Calculated properties

HSE06 gives Lu2IrNi3 (#166) an incompressibility of 155 GPa.
r2SCAN predicts that Nb3Cr (P4/mmm) has a DOS near E_F (about ±0.2 eV) of 1.133 states/eV per atom and an average electron speed at the Fermi level of 4.632 10⁵ m/s.
PET-OMAD-S (machine-learned potential) predicts that GaAl2As3 (#119) (+2.4% biaxial strain in the (110) plane) has an E(ε) − E(0) of 7.592 meV per atom and a mean in-plane stress σ_∥ (positive = tensile) of 2.184 GPa.
r2SCAN gives Pt2Cu2AsPS4 (#8) an average distance from P to its 4 nearest neighbors of 2.326 Å and an average distance from As to its 4 nearest neighbors of 2.397 Å.
r2SCAN predicts that Sr2MnPbTe4 (#10) (remark: without LO-TO splitting) has a maximum zone-center phonon frequency (no LO-TO splitting) of 145 cm-1.
MACE-MPA-0 (machine-learned potential) predicts that fluorite-type PtSn2 (remark: without LO-TO splitting) has a maximum zone-center phonon frequency (no LO-TO splitting) of 124 cm-1.
HSE12s predicts that HgIn4As4S (R3m) has a calculated E_g of 0.4 eV.
PBEsol gives Mg3RhAg2 (#123) a heat of formation of -0.3 eV/atom.
PBEsol+D3 predicts that BaSr3Bi2O (#71) has a heat of formation of -1.6 eV/atom.
r2SCAN predicts that ordered AlP0.4As0.2Sb0.4 (#160) has a calculated E_g of 0.7 eV.
PBEsol predicts that ZrTi2CuO (#140) (on the lattice of ZrTi2PdO) has an electron-phonon resistivity at 300 K of 75 micro-ohm cm.
r2SCAN predicts that HgHfO3 (#167) has a crystal density of 10.87 g/cm3, a mean nearest-neighbour (NN) spacing of 2.120 Å, an a-axis lattice constant of 5.595 Å, a c-axis length of 14.44 Å and a mean distance d_avg of the 3 nearest atoms from the Hg site of 2.224 Å.